Formula; Symmetry; Case; Functional; Remark; Hole mass (harmonic mean over directions) [m_e]
monoclinic Pb2CPNIBr; Pm, monoclinic; -; GLLB-SC; -; 0.852
monoclinic C30H18; P2_1/c, monoclinic; under 4 GPa pressure; SCC-DFTB+LJ (tight binding); doubtful; 2.864
trigonal Pb3Mg3SSe5; P3m1, trigonal; -; TPSS; -; 0.271
Sc2In2SeS5; Cm; -; r2SCAN+D3(BJ); -; 0.654